First-principles data

Q: What does r2SCAN on r2SCAN+rVV10 geometries give for one Ar atom in amorphous SiOCN (hydrogen content 11 at.%, cell composition Si$_{40}$O$_{40}$N$_{18}$C$_{10}$H$_{14}$) (at one cell's lowest site, centred 2.91 Å from the nearest atom of the undisturbed glass, closest contact Ar to H 2.90 Å) (remark: not checked against measurements; the glass is a bond-switching model)?
A: The E(host + dissolved gas) − E(host) − E(free gas) is -0.09 eV.

Q: What does r2SCAN+rVV10 give for the reaction Cl* + H* → HCl(g) (recombinative desorption) at the two atoms of one dimer (Si-Cl and Si-H) on otherwise clean Si(001)-2×1, strained by +3.0% in its plane (2.51 nm² cell) (remark: a bare dimer is flat rather than buckled in some state; on this stretched face a flat dimer may be lower)?
A: The ZPE correction to the reaction energy, with separated products as the final state is -0.08 eV.

Q: What does ωB97M-V//ωB97X-D3(BJ) give for the gas-phase dissociation SiMe2Ph → SiMePh + CH3 (remark: not checked against measurements)?
A: The bond strength (BDE, 0 K) is 2.55 eV.

Task: estimate the LDA result for perovskite SrTiO3 ((110) film at -1% biaxial strain, space group C2/m, pseudocubic axes a ≤ b, single domain at 0 K and fixed strain) (remark: the same calculation in r2SCAN+rVV10 missed its lab check; functionals disagree over twofold along one direction; functionals disagree on whether it's polar; omits the quantum motion that keeps real SrTiO3 non-polar).
Answer: smallest principal value of the zero-frequency dielectric tensor 195, middle eigenvalue of the static dielectric tensor 402 and highest principal value of the static permittivity tensor 540

Task: estimate the B3LYP-D4/C-PCM result for the first transition state in the aqueous cleavage of the Si-N bond of Si(OH)3-NHSiH3 (a cluster model of silicon nitride) by HF with HCl (3 further explicit waters, etchant at 1 mol/L, its parts already together, associative path; at this point: Si-F forms and H transfer).
Answer: Si–N_LG distance (LG: leaving group) 1.884 angstrom, unsigned wavenumber of the imaginary mode 211 cm-1, length of the partially formed Si-F bond 2.328 angstrom and ∠(forming bond, bond to LG) 172 degrees

Task: estimate the HSE06 ΔSCF on r2SCAN+rVV10 geometries result for a surface Zn atom (bonded to 5 O; 1.2 Å below the adsorbate-free surface's top heavy atom; one of 2 alike) beside the adsorbed product of the step OH* + EtSH → SEt* + H2O on (0001)-oriented wurtzite-phase ZnO, surface-hydroxylated to 5.6 bridging OH groups/nm² (coverage 0.92 per nm²) (remark: its lab check passed, but had no case like this; the slab has an unscreened polarization field; the slab's own field lowers the top's lines by roughly 0.2 eV against the substrate's; the product may have lower forms).
Answer: XPS chemical shift of Zn 2p3/2 from the substrate component 0.20 eV

Task: estimate the PBEsol + transition-state theory with r2SCAN vibrations result for Ir–vacancy pair on the Al sublattice in Al$_3$Ir (space group P6$_3$/mmc, hexagonal) (remark: the same calculation in r2SCAN missed its lab check on diffusion in compounds; a lower path may exist; a lower form of the defect may exist; the crystal distorts easily, so it may depend on the cell).
Answer: log10 of the basal-plane defect diffusion coefficient in cm²/s at 300 °C -11.7

Task: estimate the HSE06 on r2SCAN+rVV10 geometries result for Mg-substituted polar orthorhombic HfO$_2$ with Mg on 3.12% of cation sites and 1.56% of the O sites vacant to compensate it ((111) film at -3% biaxial strain, one quasi-random Hf31MgO63 cell, uniform polarization reversal with the polar and spacer layers swapping roles) (remark: not checked against measurements).
Answer: ferroelectric switching energy barrier 33.3 meV per formula unit

Q: What does HSE06 on r2SCAN geometries give for heavily oxygen-doped InAs (F-43m, 1.1×10²¹ dopant atoms/cm³ on 6.25% of the arsenic sites) (periodic array of neutral dopants, at the undoped r2SCAN+rVV10 lattice, no spin-orbit coupling) (remark: not checked against measurements)?
A: The calculated band gap E$_g$ of the undoped host is 0.382 eV.

Q: What does ωB97X-D3(BJ) give for gaseous VO(NH2)3 (name: triamidooxovanadium)?
A: The d(V–O) is 1.555 angstrom, the V–N distance (center to ligand) is 1.841 angstrom, the N-V-N bond angle is 110 degrees and the N-V-O bond angle is 109 degrees.

Task: estimate the r2SCAN result for an O atom (bonded to 1 In and 3 Zn; 3.39 Å from the defect) at an O vacancy holding one H (charge -1; as H on metal; the missing O was bonded to 4 Zn; nearest metals Zn at 1.3 Å, Zn at 1.7 Å, Zn at 1.7 Å, Zn at 2.8 Å and In at 3.3 Å) in amorphous ternary oxide containing indium and zinc in a mole ratio of 1 to 3 (remark: such values missed their lab check; a learned potential made the glass; it may ionize in a larger cell; metals trap two of the electrons, and in HSE06 such forms are almost never as stable as charge +1; includes a lasting rearrangement of the glass).
Answer: ¹⁷O QCC (C_Q) 1.42 MHz and EFG tensor asymmetry 0.55

Task: estimate the r2SCAN result for V_O with added H near the a-SiO$_2$/a-InGaZnO$_4$ interface (model 2) (0.5 Å into the amorphous InGaZnO4 from interface 1) (remark: one site in one model; includes a wider rearrangement of the stack; a lower structure may be missing; the passivant doesn't stay bonded at the defect; not checked against measurements).
Answer: energy change on passivation, atoms exchanged with H$_2$ molecules, Fermi level at midgap of amorphous InGaZnO$_4$ (negative if exothermic) -1.26 eV

Q: What does RPBE + defect scattering theory give for $\mathrm{C_{i}}$ in Pt$_2$Si (space group I4/mmm, tetragonal) (remark: not checked against measurements; a host atom left its site as it relaxed; spin-orbit coupling would change it; another form has nearly the same energy)?
A: The average residual resistivity per at.% over crystal directions, dilute limit is 10.1 μΩ cm per at.%.

Task: estimate the LDA on PBEsol geometries result for randomly distributed substitutional Pt on Ni sites in NiSi (space group Pnma, orthorhombic) (12.0 per 100 lattice sites, or 24% of the Ni sites).
Answer: electronic density of states at the Fermi energy, N(E$_F$) 0.28 states/(eV atom)

Task: estimate the a collision-limit estimate on PBE0-D3(BJ) result for the gas-phase reaction Ti(NMe2)3(acac) → Ti(NMe2)3 + acac (acac: acetylacetonato) (remark: not checked against measurements).
Answer: maximum possible log10 k∞ at 200 °C, k∞ in s⁻¹ -24.9, maximum possible log10 k∞ at 300 °C, k∞ in s⁻¹ -16.9 and maximum possible log10 k∞ at 400 °C, k∞ in s⁻¹ -11.3

Q: What does HSE06 on r2SCAN geometries give for an O atom (bonded to 2 In, 1 Ga and 1 Zn; 3.20 Å from the defect) at an O vacancy holding one H (charge -1; as H on metal; the missing O was bonded to 2 In and 1 Zn; nearest metals In at 1.9 Å, Zn at 2.2 Å, In at 2.2 Å, Ga at 3.3 Å and Ga at 3.6 Å) in am-InGaZnO$_4$ (remark: such values missed their lab check; a learned potential made the glass; it may ionize in a larger cell; metals trap two of the electrons, and in HSE06 such forms are almost never as stable as charge +1; includes a lasting rearrangement of the glass)?
A: The ¹⁷O QCC (C_Q) is 3.13 MHz.

Task: estimate the r2SCAN-D4//PBE0-D3(BJ) result for the gas-phase reaction BH3 → BH + H2 (remark: not checked against measurements; the program warned about an electronic state).
Answer: heat of reaction at 298 K (ΔH, negative if exothermic) 368.8 kJ mol⁻¹

Task: estimate the r2SCAN result for an In atom (with a share of the trapped electrons; neighbours O at 2.15, 2.15, 2.16, 2.30 and 2.44 Å; nearest metal In at 3.12 Å; 4.74 Å from the defect) at interstitial H (charge -1; as a hydroxyl; nearest metals In at 2.6 Å, In at 2.6 Å, In at 3.2 Å, Ga at 3.2 Å and In at 3.3 Å) in amorphous ternary oxide containing indium and gallium in a mole ratio of 3 to 1 (remark: a learned potential made the glass; it may ionize in a larger cell; metals trap two of the electrons, and in HSE06 such forms are almost never as stable as charge +1).
Answer: excess s-electron population in the atomic sphere over that of the same atom in the absence of the defect 0.07

Q: What does PBE0-D3(BJ)//ωB97X-D3(BJ) give for Cl⁺ fragment ion production via e⁻ + MnCl(CO) → Mn(CO) + Cl⁺ + 2e⁻ in the gas phase (remark: not checked against measurements; a ligand is only loosely held, with no true bond)?
A: The thermochemical threshold E$_{th}$(0 K) is 17.45 eV.

Q: What does one-shot HSE06 on r2SCAN+rVV10 orbitals and geometries give for a freestanding (011)-oriented ZrO$_2$ thin film 6 cation layers thick, cut from the ferroelectric orthorhombic Pca2_1 phase (polar axis c, with 1 × (F⁻ added on the positive face and O replaced by F on the negative face) per 38 Å² cell) (remark: not checked against measurements)?
A: The γ$_{surf}$ (mean of both faces, relative to the crystal and free HF and H2O at 0 K) is 0.82 J/m2, the relative energy ΔE with the bulk m-phase (P21/c) and isolated HF and H$_2$O at 0 K as reference states is 385.7 meV per cation and the bulk energy of the parent phase with respect to monoclinic P21/c bulk is 62.4 meV per cation.

Task: estimate the r2SCAN ΔSCF on r2SCAN+rVV10 geometries result for a surface Ru atom (bonded to H, 6 Al and 4 Ru, and to C of the adsorbate; 0.1 Å above the adsorbate-free surface's top heavy atom; one of 3 alike) beside reacted (benzene)(1,3-cyclohexadiene)ruthenium (split into C12H13Ru (on Al and Ru) and H (on Ru)) on bare RuAl(110) surface (coverage 1.00 per nm²) (remark: its lab check passed, but had no case like this; other products may be lower).
Answer: XPS chemical shift of Ru 3d5/2 from the substrate component 0.39 eV, initial-state part of BE(Ru 3d5/2) − BE(substrate Ru 3d5/2) 0.40 eV and final-state relaxation term in BE(Ru 3d5/2) − BE(substrate Ru 3d5/2) -0.01 eV

Task: estimate the r2SCAN+rVV10 result for benzotriazole adsorbed on amorphous Si2N2O with 1.7 NH2, 3.4 OH and 3.4 NH per nm² (coverage 0.85 per nm², intact) (remark: one small patch, and a learned potential made the glass; the surface is metastable, as it has a lower form).
Answer: total Bader charge summed over the adsorbate atoms, net of nuclear charge 0.02 e and adsorption-induced vacuum level shift -0.10 eV

Q: What does B2GP-PLYP-D3(BJ)//ωB97X-D3(BJ) give for gaseous RuOCl (name: chlorooxoruthenium) (remark: not checked against measurements; a ground state's spin is unsure)?
A: The adiabatic ionization energy is 8.80 eV and the adiabatic electron affinity is 2.37 eV.

Task: estimate the HISS result for $\mathrm{Hf_{i}}$ in baddeleyite-type HfO$_2$ (net spin 1 μB at charge +1 and 0 μB at charge 0, in a metastable form at charge +1) (remark: the host also self-traps holes; such values missed their lab check).
Answer: E$_{em}$^vert (h⁺ capture, initial q = 0) 4.59 eV and E$_{abs}$ for hole photoemission to the valence band from q = +1 (vertical) 6.20 eV

Task: estimate the r2SCAN ΔSCF on r2SCAN+rVV10 geometries result for a C atom (in C2H6N; bonded to 3 H and N; one of 2 alike) of reacted Sn(NMe2)4 (split into C6H18N3Sn (on Co and Si) and C2H6N (on Si)) on bare CoSi2(111), ending in a Si-Co-Si trilayer (coverage 0.91 per nm²) (remark: not checked against measurements; other products may be lower).
Answer: Fermi-referenced carbon 1s binding energy plus the adsorbate-free surface's work function, minus the 1s binding energy of carbon bonded to 3 H and N in gaseous Sn(NMe2)4 -0.37 eV, initial-state ΔBE of C 1s (reference: C bonded to 3 H and N in Sn(NMe2)4 vapor, work function of the adsorbate-free surface added) 1.61 eV and final-state (screening) part of the C 1s shift (relative to C bonded to 3 H and N in gaseous Sn(NMe2)4, after adding the adsorbate-free surface's work function) -1.98 eV

Q: What does rev-vdW-DF2 give for surface-bound SiHF on IrSi (011) in the b < a < c axis setting, Si-terminated?
A: The q$_{Bader}$(ads) is 0.75 e, the work function shift on adsorption at 1 adsorbate per 1.57 nm² is 0.08 eV and the wavenumber of the stiffest harmonic adsorbate mode is 2108 cm-1.

Task: estimate the CCSD(T)//ωB97X-D3(BJ) result for the electron-induced dipolar dissociation of gaseous ZrOF$_2$ into F⁻ and ZrOF⁺ (remark: not checked against measurements).
Answer: thermochemical threshold E$_{th}$(0 K) 10.33 eV

Task: estimate the optB88-vdW//r2SCAN+rVV10 result for the reaction O-H* + HBpin → O-B(pin)* + H2 (HBpin = pinacolborane) on a-Al$_2$O$_3$ (7.2 OH/nm²) (1.11 nm² cell) (remark: not checked against measurements; one patch of a glass that a learned potential made; other bonds change too; the slab has a lower form).
Answer: ΔE$_{rxn}$ (separated reactants → adsorbed products) -1.87 eV, net reaction energy with reactants and products at infinite separation -1.75 eV and by-product desorption energy 0.12 eV

Q: What does HSE06-D3//r2SCAN+rVV10 give for Pt(MeCp)Me3 adsorbed on Si0.5Ge0.5(100)-(2×1), with one H on each dimer atom (coverage 0.82 per nm², intact) (remark: not checked against measurements; one random arrangement of the alloy)?
A: The electronic adsorption energy ΔE$_{ads}$, exothermic negative is -0.71 eV.

Task: estimate the HISS result for As on O's site in beta-Ga2O3 (space group C2/m) (on the O site with 3 Ga neighbours at a mean 1.91 Å, net spin 0 μB at charge +3 and 1 μB at charge +2, in a metastable form at charge +3) (remark: it has rearranged away from the named sites; one charge is never the lowest (negative U); the carrier changes its orbital on the way; such barriers missed their lab check, and real ones can be far lower).
Answer: Marcus barrier height for electron trapping at the defect with charge +3 0.00 eV

Task: estimate the LDA result for Y-substituted polar orthorhombic ZrO$_2$ with Y on 12.5% of cation sites and 3.12% of the O sites vacant to compensate it (stress-free, one quasi-random Zr28Y4O62 cell, single domain, axis 1 the long one and 3 along the polarization as counted from fluorite) (remark: not checked against measurements; a more distorted form of the stress-free polar phase is lower).
Answer: elastic tensor component C$_{44}$ 67 GPa, elastic tensor component C$_{55}$ 67 GPa and elastic tensor component C$_{66}$ 100 GPa

Task: estimate the HSE06 result for interstitial H near the interface of Al2O3 on Si(001) (0.2 Å into the Si from interface 2, the lower (001) face of Si against Al2O3, bonded to 1 O at charge +1, bonded to 1 Si at charge -1) (remark: one site in one model).
Answer: total spin moment in charge state -1 0.00 μ_B, length of the shortest bond formed by the H atom, with Si, charge state -1 1.488 angstrom and intrinsic atomic orbital charge, H atom, q = -1 -0.17 e